Simulation summary

Q: What does DFT-r2SCAN give for As on the Si site at the (114)[1-10] symmetric tilt grain boundary in C11b WSi2 (area per solute atom of 0.82 nm²) (remark: not checked against measurements)?
A: The min E_seg vs. substitutional solute in bulk WSi2 (E_seg < 0: segregation favored) is -0.68 eV.